compound, space group, case, functional, computed energy band gap [eV]
trigonal Ca2MnS3, #164, at the lattice parameters of Ca2MgS3, DFT (PBEsol), 0.53
triclinic Ca2CrP3, #2, -, DFT (PBEsol), 0.00